- MgSe2Zn (space group Pna2_1), Al dopant on a Mg site, optimal growth conditions for forming the defect: r2SCAN+rVV10 with HSE06 band edges E_form at the VBM (q = +1) -1.81 eV, E_form at the VBM (q = 0) 1.27 eV, E_form at the VBM (q = -1) 4.76 eV
- polar orthorhombic hafnium(IV) oxide (space group Pca2_1), complex formed by a Zr dopant on a Hf site and a Ta dopant on a Hf site: hybrid DFT (HSE06) (remark: some electrons of Ta_Hf–Zr_Hf(-4) may be the host's own) total spin moment for q = -4 1 μ_B
- Mg2ZnSeS2 (space group Cmc21), interstitial H, in the growth that favours it most: r2SCAN with HSE06 band edges E_form at the VBM (q = +1) 0.03 eV, E_form at the VBM (q = 0) 2.87 eV, E_form at the VBM (q = -1) 4.42 eV
- CrCuF7Na2 (space group Pnma), (110) slab, half a plane of F termination above F, F, 2 F, 2 F, Na4Cu2Cr2, 2 F, 2 F, F, F and 2 F: r2SCAN+U filled surface-state level above Ev 0.42 eV, direction-averaged surface stress (tensile positive) 0.9 N/m